| formula | space group | functional | result |
|---|---|---|---|
| Ca$_{7}$MnZr$_{8}$(BO$_{3}$)$_{16}$ | R$\bar{3}$ | DFT-r2SCAN | ρ 3.71 g/cm³; E$_{hull}$ (compound itself excluded from the hull) 13 meV atom⁻¹; cohesive energy 6.85 eV per atom |
| Mn$_{5}$Fe$_{2}$(201) | C2/c | DFT-r2SCAN | surface energy γ 1.9 J m⁻² |
| Sm$_{3}$SbO$_{3}$ | C2/m | DFT-r2SCAN | ρ 7.37 g/cm³; E$_{hull}$ (compound itself excluded from the hull) 23 meV atom⁻¹ |
| Cu$_{7}$CdIn$_{8}$Te$_{16}$(112) | I$\bar{4}$ | DFT-r2SCAN | surface energy γ 0.4 J m⁻² |
| Mg$_{2}$ZrIn$_{3}$(131) | Cmmm | the study of adsorption in BEEF-vdW (on RPBE's structures) | standard deviation of the chlorine adsorption energy over the BEEF-vdW ensemble 0.26 eV |
| Sr$_{16}$GeV$_{7}$O$_{32}$ | P$\bar{1}$ | r²SCAN+U | ρ 5.26 g/cm³; E$_{hull}$ (compound itself excluded from the hull) 2 meV atom⁻¹ |
| A15 Nb$_{3}$Sn(221) | Pm$\bar{3}$n | DFT-r2SCAN | surface energy γ 2.1 J m⁻² |
| TeS$_{2}$ | R$\bar{3}$m | HSE06+D3 | magnetic moment per atom 0.0 μ_B/atom |